formula & space group & method & result \\
\hline
LaCuRhGe$_2$ & I$\bar{4}$m2, no. 119 & DFT (r2SCAN) & ρ$_{0λ}$ along c 10.14 10⁻¹⁶ Ω m² \\
IrO$_2$ & P4$_2$/mnm, no. 136 & DFT (PBEsol) & ρ$_{0λ}$ along c 15.54 10⁻¹⁶ Ω m² \\
CaCu$_2$Sn & R$\bar{3}$m, no. 166 & DFT (r2SCAN) & ρ$_{0λ}$ along c 38.93 10⁻¹⁶ Ω m² \\
ScPd$_2$Sb & I4/mmm, no. 139 & DFT (PBEsol) & ρ$_{0λ}$ along c 75.73 10⁻¹⁶ Ω m²; Hill-averaged Poisson ratio 0.405; isotropic aggregate V$_P$ 4.349 km s⁻¹; S-wave velocity of the polycrystalline material 1.736 km s⁻¹; θ$_D$ from the mean sound velocity 226.5 K \\